Sc₃VO₆ in R3, #146
functional: DFT-r2SCAN
net spin moment: 0.20 μ_B/atom